Calculated properties

HSE06 on r2SCAN geometries gives an O atom (bonded to 1 In, 1 Ga and 3 Zn at 1.95 to 2.64 Å) in a-InGaZnO4 (quenched sample no. 6, free of defects) (remark: such values missed their lab check; a learned potential made the glass) a C_Q(¹⁷O) of -2.80 MHz.